Computed values

formula & case & method & remark & result \\
\hline
the reaction Ru(C2H5)* → Ru(C2H4)* + H* on Ru(0001) & - & rev-vdW-DF2 & the barrier may be too low, as DFT didn't follow the whole path & stretched C-H bond length in the TS geometry (bond breaking) 1.53 Å; magnitude of the TS imaginary frequency with the slab atoms held fixed 800 cm-1; transition-state net Bader charge of the adsorbate 0.07 e; ZPVE correction to the forward barrier height -0.08 eV \\
H elimination from cyclo[CH2CH2CH2CHCHCH]* on Mo(111) to give chd* + H* & chd: 1,3-cyclohexadiene & rev-vdW-DF2 & - & stretched C-H bond length in the TS geometry (bond breaking) 1.50 Å; magnitude of the TS imaginary frequency with the slab atoms held fixed 776 cm-1; transition-state net Bader charge of the adsorbate -0.93 e; ZPVE correction to the forward barrier height -0.14 eV \\
reaction Pt(MeCp)(CH3)3* → Pt(cyclo[C(CH2)CHCHCHCH])(CH3)3* + H* on Si-terminated PtSi(011) (axes b < a < c) & - & rev-vdW-DF2 & - & stretched C-H bond length in the TS geometry (bond breaking) 1.60 Å; magnitude of the TS imaginary frequency with the slab atoms held fixed 759 cm-1; transition-state net Bader charge of the adsorbate -0.65 e; ZPVE correction to the forward barrier height -0.18 eV \\
Rh(CH2CHCH2)3* → Rh(CH2CHCH2)2(CH2CHCH)* + H* on Rh(111) & - & rev-vdW-DF2 & it probably has a faster way to split & stretched C-H bond length in the TS geometry (bond breaking) 1.57 Å; magnitude of the TS imaginary frequency with the slab atoms held fixed 832 cm-1; transition-state net Bader charge of the adsorbate 0.08 e; ZPVE correction to the forward barrier height -0.21 eV \\
dissociation of adsorbed Co(CH2CHCH2) into adsorbed Co(CH2CHCH) and H on the Al/Co-terminated CoAl(110) surface & - & rev-vdW-DF2 & - & stretched C-H bond length in the TS geometry (bond breaking) 1.71 Å; magnitude of the TS imaginary frequency with the slab atoms held fixed 741 cm-1; transition-state net Bader charge of the adsorbate -0.97 e; ZPVE correction to the forward barrier height -0.22 eV \\
dissociation of adsorbed CH3NCH into adsorbed CH2NCH and H on the Hf/N-terminated HfN(100) surface & - & rev-vdW-DF2 & the program warned about an electronic state & stretched C-H bond length in the TS geometry (bond breaking) 1.83 Å; magnitude of the TS imaginary frequency with the slab atoms held fixed 676 cm-1; transition-state net Bader charge of the adsorbate -1.32 e; ZPVE correction to the forward barrier height -0.19 eV \\
CH3CH* + O* → CH3C* + OH* on Cu(111) & - & rev-vdW-DF2 & - & stretched C-H bond length in the TS geometry (bond breaking) 1.42 Å; d(H–O) at the transition state for the incipient bond 1.24 Å; magnitude of the TS imaginary frequency with the slab atoms held fixed 1561 cm-1; transition-state net Bader charge of the adsorbate -1.14 e; ZPVE correction to the forward barrier height -0.14 eV \\
CHCHCHCCCHO* + O* → CCHCHCCCHO* + OH* on Ir(211) & - & rev-vdW-DF2 & - & stretched C-H bond length in the TS geometry (bond breaking) 1.42 Å; d(H–O) at the transition state for the incipient bond 1.18 Å; magnitude of the TS imaginary frequency with the slab atoms held fixed 1262 cm-1; transition-state net Bader charge of the adsorbate -1.40 e; ZPVE correction to the forward barrier height -0.16 eV \\
the reaction CH3CH* → CH3C* + H* on Si-terminated HfSi(210) (axes b < c < a) & - & rev-vdW-DF2 & - & stretched C-H bond length in the TS geometry (bond breaking) 1.70 Å; magnitude of the TS imaginary frequency with the slab atoms held fixed 1015 cm-1; transition-state net Bader charge of the adsorbate -1.47 e; ZPVE correction to the forward barrier height -0.15 eV \\
the reaction CH3CCH* → CH3CC* + H* on Al-terminated γ-TiAl(110) & - & rev-vdW-DF2 & - & stretched C-H bond length in the TS geometry (bond breaking) 1.58 Å; magnitude of the TS imaginary frequency with the slab atoms held fixed 844 cm-1; transition-state net Bader charge of the adsorbate -2.71 e; ZPVE correction to the forward barrier height -0.15 eV \\
the reaction CH3C(CH)OH* → CH2C(CH)OH* + H* on Ni(111) & - & rev-vdW-DF2 & - & stretched C-H bond length in the TS geometry (bond breaking) 1.50 Å; magnitude of the TS imaginary frequency with the slab atoms held fixed 945 cm-1; transition-state net Bader charge of the adsorbate -0.40 e; ZPVE correction to the forward barrier height -0.16 eV \\
reaction iPr-amd* → CH3CH(CH3)NC(CH2)NCH(CH3)CH3* + H* on Si-terminated CoSi2(111) & iPr-amd: N,N'-diisopropylacetamidinate & rev-vdW-DF2 & - & stretched C-H bond length in the TS geometry (bond breaking) 1.53 Å; magnitude of the TS imaginary frequency with the slab atoms held fixed 1038 cm-1; transition-state net Bader charge of the adsorbate -1.16 e; ZPVE correction to the forward barrier height -0.20 eV \\
the reaction CH2CHCH2* → CH2CCH2* + H* on Ni-terminated δ-Ni2Si(100) (axes b < a < c) & - & rev-vdW-DF2 & - & stretched C-H bond length in the TS geometry (bond breaking) 1.89 Å; magnitude of the TS imaginary frequency with the slab atoms held fixed 492 cm-1; transition-state net Bader charge of the adsorbate -0.66 e; ZPVE correction to the forward barrier height -0.21 eV \\
reaction Ni(iPr-amd)2* → Ni(CH3CH(CH3)NC(CH3)NC(CH3)CH3)(iPr-amd)* + H* on Al/Ni-terminated NiAl(110) precovered with 0.6 iPr-amd per nm² & 1.64 nm² cell, iPr-amd: N,N'-diisopropylacetamidinate & rev-vdW-DF2 & - & stretched C-H bond length in the TS geometry (bond breaking) 1.83 Å; magnitude of the TS imaginary frequency with the slab atoms held fixed 460 cm-1; transition-state net Bader charge of the adsorbate -0.06 e; ZPVE correction to the forward barrier height -0.20 eV \\
CH2C(ads) → CHC(ads) + H(ads) on Si-terminated Mo5Si3(110) & - & rev-vdW-DF2 & the barrier may be too low, as DFT didn't follow the whole path & stretched C-H bond length in the TS geometry (bond breaking) 1.79 Å; magnitude of the TS imaginary frequency with the slab atoms held fixed 532 cm-1; transition-state net Bader charge of the adsorbate -1.47 e; ZPVE correction to the forward barrier height -0.17 eV \\
CH3C(CH)N* → CH3C(C)N* + H* on Co(0001) & - & rev-vdW-DF2 & - & stretched C-H bond length in the TS geometry (bond breaking) 1.70 Å; magnitude of the TS imaginary frequency with the slab atoms held fixed 755 cm-1; transition-state net Bader charge of the adsorbate -1.08 e; ZPVE correction to the forward barrier height -0.13 eV \\
splitting of chemisorbed CH3CHCHC into adsorbed CH2CHCHC and a hydrogen adatom on Si-terminated WSi2(112) with the tetragonal structure & - & rev-vdW-DF2 & - & stretched C-H bond length in the TS geometry (bond breaking) 1.49 Å; magnitude of the TS imaginary frequency with the slab atoms held fixed 720 cm-1; transition-state net Bader charge of the adsorbate -1.85 e; ZPVE correction to the forward barrier height -0.15 eV \\
the reaction Sc(MeCp)2* → Sc(cyclo[C(CH2)CHCHCHCH])(MeCp)* + H* on Al/Sc-terminated Al3Sc(111) & - & rev-vdW-DF2 & - & stretched C-H bond length in the TS geometry (bond breaking) 1.77 Å; magnitude of the TS imaginary frequency with the slab atoms held fixed 896 cm-1; transition-state net Bader charge of the adsorbate -0.55 e; ZPVE correction to the forward barrier height -0.20 eV \\
the reaction CH3* → CH2* + H* on Al-terminated θ-CuAl2(001) & - & rev-vdW-DF2 & - & stretched C-H bond length in the TS geometry (bond breaking) 1.74 Å; magnitude of the TS imaginary frequency with the slab atoms held fixed 1087 cm-1; transition-state net Bader charge of the adsorbate -1.42 e; ZPVE correction to the forward barrier height -0.16 eV \\
the reaction dmap* → CH3N(CH3)CH2C(CH3)O* + H* on Ni/Si-terminated NiSi(111) precovered with 10.4 O per nm² & 1.16 nm² cell, dmap: 1-dimethylamino-2-propoxide & rev-vdW-DF2 & the layer has a lower arrangement that the search missed; the surface itself rearranges; the layer rearranges into a lower form than its reference; the search may have missed a lower arrangement of the layer; may include a further rebuilding of the surface & stretched C-H bond length in the TS geometry (bond breaking) 2.18 Å; magnitude of the TS imaginary frequency with the slab atoms held fixed 424 cm-1; transition-state net Bader charge of the adsorbate -0.67 e \\
formation of CH3CH2CHC* and an adsorbed hydrogen atom from CH3CH2CH2C* on silicon-terminated C49-type TiSi2(021) (Miller indices for a < c < b) & - & rev-vdW-DF2 & - & stretched C-H bond length in the TS geometry (bond breaking) 1.45 Å; magnitude of the TS imaginary frequency with the slab atoms held fixed 785 cm-1; transition-state net Bader charge of the adsorbate -1.45 e; ZPVE correction to the forward barrier height -0.16 eV \\
dissociation of adsorbed CH3C(CH)CH2 into adsorbed CH3C(CH)CH and H on the Al/Rh-terminated RhAl(110) surface & - & rev-vdW-DF2 & - & stretched C-H bond length in the TS geometry (bond breaking) 1.70 Å; magnitude of the TS imaginary frequency with the slab atoms held fixed 765 cm-1; transition-state net Bader charge of the adsorbate -1.29 e; ZPVE correction to the forward barrier height -0.14 eV \\